According to B3LYP, tetragonal carbon diselenide (space group No. 136) (at 3 GPa) has a computed direct gap Eg,dir of 2.902 eV.
According to GGA-PBEsol, Y4PdPtAl2 (space group Pmm2) has a computed energy band gap of 0.00 eV.
According to r2SCAN meta-GGA, hexagonal CsEuTe2 (space group No. 194) (-2.4% uniaxial strain along [0001]) has a DOS within ~0.2 eV of EF of 0.749 states/eV per atom, a spin polarization near the Fermi level of 78.77 %, a highest spin moment of any atom of 6.287 μB, a strain-induced change in total energy of 2.312 meV per atom and a uniaxial stress (tension positive) of -0.640 GPa.
At the GGA-PBEsol level, monoclinic Bi2AlS4I (space group No. 12) shows a calculated density of 5.722 g/cc, a ⟨dNN⟩ of 2.597 Å, a unit cell dimension a of 11.96 Å, a unit cell dimension b of 3.807 Å, a c-axis lattice parameter of 10.00 Å and a conventional unit-cell parameter β of 116.8 deg.
At the GGA-PBEsol level, tetragonal Mn2SiSe4 (space group No. 121) shows a compression modulus of 30 GPa.
According to HISS, monoclinic NiNb2S4Se2 (space group No. 12) (+1.2% shear strain between [001] and [010]) has a computed energy band gap of 0.00 eV.
At the DFT-LDA level, Ni8Cd (space group I4/mmm) shows a total magnetic moment per atom of 0.39 μ_B/atom.
At the GGA-PBEsol level, orthorhombic Hf2NbNi4Ge4 (space group No. 71) shows a lowest Γ-point phonon frequency excluding acoustic modes (imaginary reported as negative) of 64.27 cm⁻¹.
At the r2SCAN+D3(BJ) level, rhombohedral FeCl2F6 (space group No. 148) (at 6 GPa) shows a total magnetic moment per atom of 0.22 μ_B/atom.
At the WC level, trigonal TlNiAlF6 (space group No. 149) (+3.6% biaxial strain in the (0001) plane) shows a highest spin moment of any atom of 1.703 μB.
At the DFT-LDA level, tetragonal CHN (space group No. 107) shows a computed energy band gap of 6.20 eV.
According to EAM (force field), orthorhombic Cu3Mo13 (space group No. 38) (remark: without LO-TO splitting) has a top zone-centre optical mode of 292 cm⁻¹.